Calculated properties

Formula	Symmetry	Case	Method	Calculated widest gap near the Fermi level [eV]	Calculated gap between filled and empty levels [eV]
Pb₃SSeTe	Imm2, #44	-	HLE16	1.352	1.352
Rb₂Ag₂GeS₄	C2/c, #15	-	LDA	1.796	1.796
MgHg3Se4	P-43m	-	HSE06	0.748	0.748
RbCl3	R-3m	F substituting for Cl (2-fold site), 2.08% F	PBE0	3.833	3.833